Formula	Symmetry	Method	Remark	Result
CaIn2Sb	P4/mmm	WC	-	calculated band gap 0.00 eV
ScAsS₄	I4̄, tetragonal	HISS+SOC	without LO-TO splitting	highest Γ-point phonon frequency 440 1/cm